## orthorhombic C6Ta5W (space group C222)
r2SCAN meta-GGA results
volume: 14 Å3/atom

## cubic BaCdPt4 (space group F-43m), -2% biaxial strain in the (001) plane
HSE06 hybrid DFT results
volume: 19 Å3/atom